Calculated properties

Crystal; Symmetry; System; Functional; Remark; Result
intermetallic YCu2Ga3(11-21) surface; P6/mmm, hexagonal; -; the study of adsorption in HSE06+D4 (starting from r2SCAN+rVV10's structures); -; HSE06-D4 Ead of H -0.316 eV
Nb6AlSb (niobium aluminum antimonide); Pm-3, cubic; -; DFT-r2SCAN; -; calculated bandgap energy 0.0 eV
Li2MnN2 (lithium manganese nitride); Ibam, orthorhombic; -; DFT-r2SCAN; -; magnetization M 0.0 μB/atom
Ba16Hf3Ti12SiO48; I4mm, tetragonal; -; HSEsol; -; mean atomic volume 13 Å³/atom
Ti3SbH(111) surface; Pm-3m, cubic; -; DFT-PBEsol; -; work function φ 4.2 eV
TeSO4; Cc, monoclinic; Ag-on-Te substitution (AgTe); r2SCAN, against HSE06's band edges; -; deepest defect energy level (above the VBM or below the CBM, whichever is closer) 1.67 eV
Ti2Rh3Cu; P-3m1; (10-14) surface; DFT-r2SCAN; -; surface energy 2.2 J/m2
intermetallic Cu2Au5In(213) surface; I4/mmm, tetragonal; -; DFT-r2SCAN; -; surface energy 0.9 J/m2
LaGaBi2; P6/mmm; (30-31) surface; DFT-r2SCAN; -; non-dissociative CO2 adsorption energy with the r2SCAN functional -1.51 eV
ZnSiSb2; I-42d, tetragonal; -; HSEsol; -; magnetization M 0.0 μB/atom
intermetallic V4CrRu; Cmmm, orthorhombic; -; DFT-r2SCAN; -; mean atomic volume 13 Å³/atom
intermetallic SrAg2Au(211) surface; I4/mmm, tetragonal; -; DFT-r2SCAN; perhaps lowered by a distortion; surface energy 0.4 J/m2
intermetallic Sc5CuIn3; P6_3/mcm, hexagonal; -; r2SCAN+rVV10; -; mean atomic volume 22 Å³/atom
intermetallic MnFePd6; P4/mmm, tetragonal; -; DFT-r2SCAN; -; "modulus of rigidity 67 GPa; Young's modulus E 177 GPa"
RuCd8Ge7P16; I-4; -; r2SCANh; -; calculated bandgap energy 0.9 eV
intermetallic Pd3Ag4(015) surface; Immm, orthorhombic; -; DFT-r2SCAN; -; surface energy 1.3 J/m2
rock-salt scandium(II) oxide(100) surface; -; -; DFT-r2SCAN; on (100), next to Sc; "r2SCAN E_act for NH3_ads dissociation 0.66 eV; final-state energy for NH3 dissociation onto adjacent sites (r2SCAN) -2.69 eV; energy of the NH3 dissociation transition state with the r2SCAN functional -0.557 eV"
Pb2SiS6; Ibam, orthorhombic; -; r2SCAN+rVV10; -; magnetization M 0.0 μB/atom
NaGeSbO5; C2/c, monoclinic; -; DFT-r2SCAN; -; enthalpy of formation -1.8 eV/atom
Cd8Se7S; F-43m, cubic; -; DFT-r2SCAN; -; bulk elastic modulus 52 GPa
cryolite-type Na3CuF6; -; -; r2SCAN+rVV10; -; calculated bandgap energy 2.2 eV
Fe2In2S5 (iron indium sulfide); P2/c, monoclinic; -; DFT-HSE06; -; calculated direct gap Eg^dir 1.86 eV
Ca3Ga2N4 (calcium gallium nitride); C2/c, monoclinic; (101) surface; r2SCAN+rVV10; about 1.2 eV less on a face of like energy; "electron affinity (semilocal DFT) 0.69 eV; ionization potential (semilocal DFT) 3.25 eV"
FeGa7Mo8O32; Fmm2; -; r2SCAN+U; -; "modulus of rigidity 103 GPa; Young's modulus E 267 GPa"